Computed values

C_i near the SiO2/4H-SiC(0001) and (000-1) interfaces (structure model 3), 0.6 Å into the amorphous SiO2 from interface 2, the C face, (000-1), of 4H-SiC against SiO2, bonded to 1 C + 1 O at charge +2, bonded to 1 C + 1 H + 2 Si at charge -2 by r2SCAN (remark: one site in one model; one charge is only metastable; includes a wider rearrangement of the stack; the defect moves or rebonds away from this site; the same calculation in HSE06 missed its lab check) => ε(-1/-2) − E_VBM, 4H-SiC 2.85 eV